Calculated properties

amorphous-phase GeS₂, reaction S-S + CH3OH → S-OCH3 + H-S of one molecule with one S-S bond, at one 2.06 Å bond picked for a low product, with the attacked S bonded to 1 S and 1 Ge, and the leaving S to 1 S and 1 Ge at an angle of 95° to the bond, at the transition state by r²SCAN+rVV10 (remark: a learned potential made the glass; the highest of 2 saddles) -> imaginary frequency ν‡ with the rest of the glass network frozen 686 1/cm, d(S_attacked–S_leaving) 2.08 Å, distance between the attacked S and the O of the molecule 2.34 Å, distance between the O of the molecule and the transferred H 1.93 Å, distance between the leaving S and the transferred H 1.40 Å